DFT results

| Crystal | Case | Theory | Remark | Fraction of O character at the top of the valence band | Ti weight at the conduction band minimum (CBM) | O weight at the conduction band minimum (CBM) |
|---|---|---|---|---|---|---|
| perovskite SrTiO3 with 2 Ba for Sr and 2 Zr for Ti in 8 formula units | one quasi-random cell, stress-free, space group Cc | r²SCAN+rVV10 | not checked against measurements | 0.98 | 0.88 | 0.09 |